According to r2SCAN+rVV10, ZrPd2 [Immm] has a width of the hyperbolic range of photon energy of 0.00 eV, a chroma C* of 6, a lightness L* of 68, a redness a* of 1, a yellowness b* of -5 and a least plasma energy over polarisations of 3.66 eV.
At the HSE level, CdCu₂GeS₃Se [Cm] shows a calculated least direct gap of 1.46 eV, a calculated band gap with spin-orbit coupling of 1.44 eV, a density of 4.84 g/cm³ and an energy above competing phases of 4 meV/atom.